DFT results

| compound | symmetry | theory | theoretical band gap Eg [eV] |
|---|---|---|---|
| triclinic Cd16Mg8OSe15S8 | P1 | HSEsol | 2.16 |
| CrSeCl | Pmmn | hybrid DFT (HSE06) | 1.05 |
| orthorhombic Sn2Sr3O7 | Cmcm | hybrid DFT (HSE06) | 4.14 |
| monoclinic Al4Li3KSe6 | C2/m | r2SCAN+rVV10 | 1.88 |
| hexagonal Be3SrO4 | P-62c | hybrid DFT (HSE06) | 5.73 |
| monoclinic In3TlS5 | C2/m | G0W0 with spin-orbit coupling | 2.77 |
| orthorhombic CdSiN2 | Pna2_1 | hybrid DFT (HSE06) | 2.86 |
| Zn2GaAsN4 | Pmn21 | G0W0 with spin-orbit coupling | 2.99 |